[r²SCAN] silicon dangling bond back-bonded to three silicon atoms near the interface of SiO₂ with Si(001), 0.7 Å into the Si from interface 2, total charge 0, reaction: Si• + H2 → Si-H + H (remark: one path at one site in one model; the released atom ends up bonded, not free; an end point may not be fully relaxed; the same calculation in HSE06 missed its lab check): reaction energy (final less initial state) = 0.10 eV